Crystal & Space group & Case & Functional & Remark & Result \\
\hline
amorphous oxide of In and Zn in the atomic ratio 1:5 & - & O atom (bonded to 4 Zn; 3.34 Å from the defect) at an O vacancy (charge 0; the missing O was bonded to 1 In and 3 Zn; nearest metals Zn at 1.7 Å, In at 1.8 Å, Zn at 2.1 Å, Zn at 2.2 Å and Zn at 3.2 Å) & LAK on r²SCAN geometries & such values missed their lab check; a learned potential made the glass; includes a lasting rearrangement of the glass; the sign means little, as η is near 1 & C_Q(¹⁷O) 3.09 MHz \\
gaseous CF3OO & - & name: trifluoromethylperoxyl radical & binary-encounter-Bethe (BEB) theory on G0W0 levels//ωB97X-D3(BJ) & not checked against measurements & ionization rate constant K$_{iz}$ for Maxwellian electrons at T$_{e}$ = 2 eV 2.3e-17 m³/s; ionization rate constant K$_{iz}$ for Maxwellian electrons at T$_{e}$ = 3 eV 3.3e-16 m³/s; ionization rate constant K$_{iz}$ for Maxwellian electrons at T$_{e}$ = 5 eV 3.6e-15 m³/s; ionization rate constant K$_{iz}$ for Maxwellian electrons at T$_{e}$ = 10 eV 2.9e-14 m³/s \\
bare Pt(111) slab & - & C atom (in C12H9Co2O6; bonded to 4 C) of reacted dicobalt hexacarbonyl tert-butylacetylene (split into C12H9Co2O6 (on Pt) and H (on Pt)), surface coverage 0.94 nm⁻² & PBEsol ΔSCF on r²SCAN+rVV10 geometries & its lab check passed, but had no case like this; other products may be lower & C 1s binding energy (referenced to the Fermi level, calibrated to one measured line) 284.42 eV \\
GeH4 adsorbed on bare wurtzite ZnO(10-10) & - & coverage 0.75 per nm², intact & r²SCAN+rVV10 & at best metastable, as a reacted form is lower in r2SCAN+rVV10 & Bader charge on the adsorbate (net, positive for electron loss) 0.08 e; adsorption-induced change in vacuum level, ΔE$_{vac}$ -0.46 eV \\
monoclinic zirconium dioxide & P2$_{1}$/c & iridium replacing zirconium (Ir$_{Zr}$), charge +2, spin 3/2, about C1 symmetry, nucleus: O with 1 Ir at 1.87 Å and 2 Zr at 2.34 to 2.40 Å, 1.87 Å from the atom with the most spin & DD-PBE0 on HSE06 geometries & - & ¹⁷O Fermi contact term -9.70 MHz; electron–nuclear dipolar coupling constant T for ¹⁷O (A∥ = A$_{iso}$ + 2T) 11.0 MHz; C$_{Q}$(¹⁷O) -4.78 MHz; N↑ − N↓ in the atom's Voronoi cell 0.398 electrons \\
defect-free WC-type TaN & - & T = 0 K, pulled ⊥ (0001), fixed transverse lattice, no shear, minimal cell (no slip possible), σ > 0 in tension & RPBE & - & normal traction at 0% strain -0.2 GPa; normal traction at 3% strain 21.0 GPa; normal traction at 6% strain 38.6 GPa; normal traction at 9% strain 53.3 GPa; normal traction at 12% strain 65.5 GPa; normal traction at 15% strain 75.6 GPa \\
gas-phase proton-transfer reaction SiH(CH$_{3}$)$_{3}$ + HBr → SiBr(CH$_{3}$)$_{3}$ + H$_{2}$ & - & - & r²SCAN-D4//ωB97X-D3(BJ) & the same calculation in ωB97M-V missed its lab check on activation energies & 298 K activation enthalpy for the singlet channel measured from the separated-reactant asymptote 99.7 kJ mol⁻¹ \\
the reaction Al(CH3CH(CH2)CH3)3Cl* → Al(CH3CH(CH2)CH3)3* + Cl* on Al/Ir-terminated IrAl(110) & - & - & rev-vdW-DF2 & the saddle has no imaginary mode on a rigid slab; the barrier may be too low, as DFT didn't follow the whole path & d$_{TS}$(Al-Cl), breaking bond 4.65 Å; q$_{Bader}$(ads) at the TS -0.61 e; zero-point energy correction to the forward activation energy -0.09 eV \\
aqueous cleavage of the Si-O bond of SiF-O at a corner of the prism Si6O9, on the edge between its two triangles, whose other corners bear H (a cluster model of SiO2) by acid hydrolysis with H3O⁺ & - & with 3 extra explicit water molecules and 1 M etchant, via an associative route & ωB97M-V/C-PCM//B3LYP-D4 & this method missed its lab check; a structure keeps a stray imaginary mode; probably too high, as the hydronium must stay beside the bond & largest free energy barrier at 25 °C measured from the reactants or any preceding minimum 110.8 kJ mol⁻¹; log10 of the Eyring rate constant per bond (s⁻¹) at 25 °C and 1 M etchant -6.6 \\
gaseous ZrCp2 & - & name: bis(cyclopentadienyl)zirconium & G0W0@ωB97X-D3(BJ)//ωB97X-D3(BJ) & not checked against measurements & E$_{B}$ of occupied level 7 (numbered from the HOMO, degenerate levels grouped) 12.9 eV; E$_{B}$ of occupied level 8 (numbered from the HOMO, degenerate levels grouped) 13.2 eV; E$_{B}$ of occupied level 9 (numbered from the HOMO, degenerate levels grouped) 13.5 eV; E$_{B}$ of occupied level 10 (numbered from the HOMO, degenerate levels grouped) 17.3 eV; E$_{B}$ of occupied level 11 (numbered from the HOMO, degenerate levels grouped) 17.8 eV; E$_{B}$ of occupied level 12 (numbered from the HOMO, degenerate levels grouped) 22.2 eV \\
aminated m-HfO$_{2}$(001) with 3.8 bridging NH$_{2}$/nm² and 3.8 bridging OH/nm² & - & O atom (bonded to C, and to Hf of the surface; accepting an H bond from N) of intact adsorbed HCOOH, surface coverage 0.95 nm⁻² & HSE06 ΔSCF on r²SCAN+rVV10 geometries & its lab check passed, but had no case like this; the surface is metastable, as it has a lower form; at best metastable, as a reacted form is lower; less sure, as electrons probably drifted into a level that the hole pulls down & E$_{B}$(O 1s) (adsorbate-free surface E$_{vac}$ = 0, calibrated to one experimental line) 537.78 eV; ΔBE(O 1s) vs. the substrate peak 3.09 eV \\
gas-phase dissociative electron attachment e⁻ + CoCp(CO)(OH2) → CoCp(CO)⁻ + H2O & - & - & ωB97M-V//ωB97X-D3(BJ) & not checked against measurements; a ground state's spin is unsure; spin-contaminated & thermochemical reaction threshold ΔE(0 K) -0.52 eV \\